crystal  system  method  remark  energy of the same dissociation relative to the separated reactants, product in its lowest-energy structure found even if bonded otherwise than in the equation [eV]
bare (111)-oriented bixbyite In2O3 surface  etch step *InF2 + HF(g) → *InF2-F + H (on 1 O), where F is shared with In and In (HF splitting its H-F bond; once the site has reacted with 2 HF), 1.78 nm² cell  r²SCAN+rVV10  not checked against measurements; an adsorbed atom ends beneath the surface; other bonds change too  -0.78